Computed values

DFT (PBEsol) run on Ruddlesden-Popper Sr4Ti3O10 with 2 K for Sr and 2 Ta for Ti in 2 formula units, lowest arrangement found, stress-free, space group C2, the ideal Ruddlesden-Popper cell's axes a ≤ b (remark: the same calculation in PBEsol on the r2SCAN+rVV10 structure missed its lab check; the Ruddlesden-Popper cell can't hold tilts that may lower it) finished: ε_∞,aa = 5.23, high-frequency relative permittivity ε_∞ in the b direction = 5.23, high-frequency relative permittivity parallel to the c axis = 4.78
transition-state theory on HSE06-D3(BJ)//r²SCAN+rVV10 run on amorphous SiO2 terminated with free OH groups at 1.4 per nm², etch step (*O)2Si(OH)2 + H2O(g) → (*O)Si(OH)3 + *OH (H2O breaking the Si-O back bond; once the site has reacted with 1 H2O), reaction site: Si, initial bonds to O: 1.61, 1.63, 1.63 and 1.64 Å, bond broken: 1.61 Å, cell area: 1.45 nm² (remark: r2SCAN+rVV10 missed its lab check on barriers; one patch of a glass that a learned potential made; one site of one small amorphous model; the surface is metastable, as it has a lower form) finished: log base 10 of the number of barrier crossings per second per open site from the gas at 250 °C and 1 Torr = -8.2, log base 10 of the number of barrier crossings per second per open site from the gas at 600 °C and 1 Torr = -4.2, log₁₀[k(25 °C)/s⁻¹] for reaction from the adsorbed complex = -15.3, log₁₀[k(250 °C)/s⁻¹] for reaction from the adsorbed complex = -3.7, log₁₀[k(600 °C)/s⁻¹] for reaction from the adsorbed complex = 2.5
r²SCAN molecular dynamics run on aluminium antimonide (F-43m, No. 216), primary Al recoil, one 7.57 eV recoil event along [0.34 0.92 -1] in a 144-atom cell at 0 K, 4-fold coordinated by Sb, launched 49° from the vector to a bonded neighbour, initial line of flight passing 1.1 Å from the Al atom 4.2 Å ahead finished: E_pot(t = 35.84 fs) − E_pot(perfect crystal) = 3.06 eV, E_pot(t = 54.35 fs) − E_pot(perfect crystal) = 4.62 eV, E_pot(t = 83.2 fs) − E_pot(perfect crystal) = 6.02 eV, E_pot(t = 122.16 fs) − E_pot(perfect crystal) = 6.15 eV, E_pot(t = 180.6 fs) − E_pot(perfect crystal) = 6.54 eV, E_pot(t = 273.12 fs) − E_pot(perfect crystal) = 5.58 eV
binary-encounter-Bethe (BEB) theory on G0W0 levels//ωB97X-D3(BJ) run on gaseous B2(OH)4, name: tetrahydroxydiboron (remark: not checked against measurements) finished: Maxwellian-averaged ionization rate coefficient at an electron temperature of 2 eV = 1.1e-16 m³/s, Maxwellian-averaged ionization rate coefficient at an electron temperature of 3 eV = 1.2e-15 m³/s, Maxwellian-averaged ionization rate coefficient at an electron temperature of 5 eV = 1e-14 m³/s, Maxwellian-averaged ionization rate coefficient at an electron temperature of 10 eV = 6.2e-14 m³/s